Simulation summary

Compound, Symmetry, System, Functional, Remark, ΔE_sub [eV]
Mg2SiO4, P-3m1, "arsenic replacing silicon (AsSi), 1 in 6", LAK, doubtful: it includes the strain energy of another functional's geometry, 6.61
Bi2STeCl2, P3m1, "O substituting for Cl (site 1 of 2), 1 in 8", DFT (LDA), doubtful: it includes the strain energy of another functional's geometry, 0.58
Mn2ZnGa, P4/mmm, "indium replacing gallium (InGa), 1 in 8", DFT-PBEsol, -, 1.05
Cu7In, Fm-3m, "lithium replacing copper (LiCu) (next to 10 Cu and 2 In), 1 in 28", SevenNet-0 (machine-learned potential), -, -0.40
Ca2AgAl7, P-4m2, "lithium replacing silver (LiAg), 1 in 4", MACE-MPA-0 (machine-learned potential), -, 0.31
AgIn3Sn2S8, R3m, "bromine replacing sulfur (BrS) (next to 1 Ag, 2 In and 1 Sn), 1 in 16", DFT (r2SCAN), -, -0.56
hexagonal GaTe, P63/mmc, "germanium replacing tellurium (GeTe), 1 in 16", DFT (r2SCAN), doubtful: it includes the strain energy of another functional's geometry, 1.93
delafossite LaCuO2, R-3m, "germanium replacing copper (GeCu), 1 in 8", MACE-MPA-0 (machine-learned potential), -, 0.27